Computed values

Crystal & Symmetry & Functional & net spin moment [μ_B/atom] \\
\hline
In₃NbTi₄ & P4/mmm & DFT (r2SCAN) & 0.00 \\
Cu₃SeBr₂ & Imm2 & DFT (r2SCAN) & 0.00 \\
HgLi₂SiO₄ & Pmn2₁ & hybrid DFT (HSE06) & 0.00 \\
SnSiTe₃ & P2₁/c & DFT (r2SCAN) & 0.00 \\